First-principles data

cubic Pd3In in Pm-3m, no. 221 was studied in DFT (r2SCAN), where its DOS within ~0.2 eV of EF equals 0.698 states/eV per atom and its Fermi-surface average of vF equals 3.944 10⁵ m/s.
orthorhombic WMoGeSi3 (0 1 0) in Amm2, no. 38 (4.6 Å film) was studied in DFT (r2SCAN), where its DOS within ~0.2 eV of EF equals 0.538 states/eV per atom.
Within PBE+D3(BJ), monoclinic PdTa2S3Se3 in Cm, no. 8 is found to have a DOS within ~0.2 eV of EF of 0.148 states/eV per atom.
hexagonal Ni2Ge in P63/mmc, no. 194 was studied in DFT-PBEsol, where its DOS within ~0.2 eV of EF equals 0.599 states/eV per atom.
The (11-20) surface of RuIr in P-6m2 (5.4 Å film) was studied in DFT (LDA), where its DOS within ~0.2 eV of EF equals 1.587 states/eV per atom.
Within r2SCAN+rVV10, monoclinic Al2Cu (0 0 1) in C2/m, no. 12 (18.0 Å film) is found to have a DOS within ~0.2 eV of EF of 0.329 states/eV per atom.
tetragonal Fe2B (1 0 1) in I4/mcm, no. 140 (8.0 Å film) was studied in BLYP, where its DOS within ~0.2 eV of EF equals 0.816 states/eV per atom, its spin polarization near EF equals -31.67 % and its largest atomic spin magnetic moment equals 2.406 μ_B.
α-ZrSi (0 1 0) in Pnma, no. 62 (3.8 Å film) was studied in DFT-PBEsol, where its DOS within ~0.2 eV of EF equals 0.619 states/eV per atom.
Within r2SCAN+D3(BJ), tetragonal TaNbC2 (1 1 0) in P4/mmm, no. 123 (6.7 Å film) (remark: doubtful) is found to have a DOS within ~0.2 eV of EF of 0.368 states/eV per atom.
rock salt MnO (0 0 1) (4.3 Å film) was studied in vdW-DF-C09 (remark: not the ground state), where its DOS within ~0.2 eV of EF equals 0.363 states/eV per atom, its spin polarization near EF equals -16.86 % and its largest atomic spin magnetic moment equals 4.422 μ_B.
Within DFT (LDA), the (11-20) surface of Mo2N in R-3m (7.3 Å film) is found to have a DOS within ~0.2 eV of EF of 0.902 states/eV per atom.
orthorhombic NiFe (0 1 0) in Cmmm, no. 65 (16.1 Å film) was studied in DFT-PBE, where its DOS within ~0.2 eV of EF equals 0.811 states/eV per atom, its spin polarization near EF equals -67.85 % and its largest atomic spin magnetic moment equals 2.934 μ_B.
GeSi4C in Cm was studied in DFT-PBEsol, where its DOS within ~0.2 eV of EF equals 0.079 states/eV per atom.
The (0 0 1) surface of lautite (CuAsS) (8.0 Å film) was studied in DFT-PBEsol, where its DOS within ~0.2 eV of EF equals 0.529 states/eV per atom.
cubic Co (0 0 1) in Fm-3m, no. 225 (8.8 Å film) was studied in DFT-PBEsol, where its DOS within ~0.2 eV of EF equals 1.177 states/eV per atom, its spin polarization near EF equals -75.47 % and its largest atomic spin magnetic moment equals 1.823 μ_B.
Within DFT (r2SCAN), tetragonal PtNi4Al5 in P4/mmm, no. 123 is found to have a DOS within ~0.2 eV of EF of 0.401 states/eV per atom.